DFT results

HSE06-D3(BJ)//r²SCAN+rVV10 run on otherwise clean Si(001)-2×1, calculated in a cell of four dimers, reaction H* + H* → H2(g) (recombinative desorption) at the two atoms of one dimer (Si-H and Si-H), 1.18 nm² cell (remark: r2SCAN+rVV10 missed its lab check on barriers) finished: activation barrier = 2.44 eV, reverse barrier (from the adsorbed products) = 0.49 eV
rev-vdW-DF2//r²SCAN+rVV10 run on crystalline SiO₂ in the α-cristobalite form, (101) face, with 4.9 F atoms/nm², ligand transfer F* + AlCl3 → Cl* + AlFCl2, which hands Cl to a top Si atom (originally bonded to 3 O and 1 F), 1.63 nm² slab cell (remark: r2SCAN+rVV10 missed its lab check on barriers; a higher saddle may lie on the way) finished: activation barrier (from the adsorbed state) = 0.82 eV, transition-state energy (relative to the separated reactants) = 0.27 eV, reverse barrier (from the adsorbed products) = 0.66 eV, overall barrier (largest rise from any state to a later one, desorption included) = 0.82 eV